First-principles data

According to rev-vdW-DF2, Mo2 Se1 Te7 W2 (space group Pm, no. 6) has an enthalpy of formation of -0.21 eV per atom. According to PBE+D3, Se substituting for I (site 3 of 6) in 6H-CdI2 (space group P3m1) (4.17% Se) has a net μ_spin per cell of 0.998 μB and a maximum atom-resolved spin moment of 0.265 μB.